DFT results

We ran DFT (PBE) on a free-standing 2D crystal of ordered In0.25Ga0.75Se (remark: doubtful) and found that its electron affinity χ is 4.21 eV.
We ran DFT-LDA on a free-standing 2D crystal of ordered Sb2S1.5Te1.5 (No. 8) (1 layer) and found that its electron affinity χ is 4.74 eV.
We ran r2SCAN meta-GGA on P substituting for S in a sheet of InS (5.56% P) and found that its electron affinity χ is 5.71 eV.
When a neutral sulfur antisite on the selenium site (SSe) (next to 1 Hf and 2 Zr) in a sheet of Hf2 S3 Se3 Zr1 (27-atom cell) is calculated with r2SCAN meta-GGA, the electron affinity χ is 5.10 eV.